Calculated properties

| Compound | Case | Functional | Remark | Result |
|---|---|---|---|---|
| SnO2(110) (rutile), hydroxylated, with 4.7 terminal OH/nm² and 4.7 bridging OH/nm² | O atom (in CHO2; bonded to C; accepting an H bond from O) of the adsorbed product of the step OH* + HCOOH → O2CH* + H2O, coverage 0.78 per nm² | r2SCAN+rVV10 | the product may have lower forms | r(O-C) 1.23 Å; acceptor···H separation in the H bond accepted from O–H 1.46 Å; height h above the top non-H atom of the adsorbate-free slab 1.2 Å |
| a-SiO2 (4.1 F/nm²) | O atom (bonded to C and Hf, and to Si of the surface) of intact adsorbed Hf(MeCp)2Me(OMe), coverage 0.69 per nm² | r2SCAN+rVV10 | one small patch, and a learned potential made the glass; the surface is metastable, as it has a lower form; partly dissociated, with a bond stretched by over 18% | r(O-C) 1.43 Å; r(O-Hf) 2.34 Å; d(O–Si_surf) 1.71 Å; height h above the top non-H atom of the adsorbate-free slab -0.2 Å |